1. HfSiO4 in I41/amd, interstitial H next to interstitial H, charge 0, C2 symmetry, local vibrational mode: the highest of 2, mainly a stretch of H-H: r2SCAN isotope shift of the harmonic wavenumber (D in place of H at both of the defect's H) -1304.2 cm-1, harmonic H/D wavenumber ratio (D in place of H at both of the defect's H) 1.414
2. an isolated pair of neutral H and Xe atoms, lowest electronic state found, head-on collision, by centre-of-mass energy: scalar-relativistic CCSD(T) (remark: not checked against measurements) distance of closest approach (at 1000 eV) 0.2114 Å, distance of closest approach (at 3000 eV) 0.1126 Å